Computed values

[HSE06 on r2SCAN geometries] low-density a-InGaZnO4 model with ρ = 4.75 g·cm⁻³, H atom (neighbours In at 1.91 Å (which has 5 O), In at 2.04 Å (5 O); nearest O at 2.49 and 2.52 Å) at an O vacancy holding two H (charge 0; as two H on metals; the missing O was bonded to 2 In and 1 Ga; nearest metals Ga at 1.7 Å, In at 2.0 Å, In at 2.4 Å, Ga at 3.3 Å and Zn at 3.8 Å) (remark: such values missed their lab check, which had only other elements; a learned potential made the glass; the sign means little, as η is near 1): quadrupole coupling C_Q of ²H = 0.032 MHz, field-gradient asymmetry η = 0.97
[r2SCAN on r2SCAN+rVV10 geometries] non-crystalline SiO2 carrying 4.1 Si-CH3 terminations per nm² of surface, I atom (bonded to Hf; one of 4 alike) of intact adsorbed HfI4, adsorbed at an areal density of 0.69/nm² (remark: one small patch, and a learned potential made the glass; at best metastable, as a reacted form is lower): Bader charge of I (ground state) = -0.56 e, Bader charge of I (with the core hole, counting its charge) = 0.10 e, adsorbate's gain of Bader electrons with the core hole (which overstates the charge transfer) = 0.10, range of the initial-state I 3d5/2 shifts over the like atoms (highest less lowest) = 0.42 eV